Simulation summary

IrAl0.733Sc0.267 [Pm-3m, #221], substitutionally disordered alloy
functional: DFT-r2SCAN
heat of formation: -1.05 eV atom⁻¹

Rh2YbSi2 [I4/mmm, #139], (001) facet, top layer half a layer of Yb, then Si
functional: DFT-r2SCAN
isotropic surface stress f (tensile positive): 0.0 N/m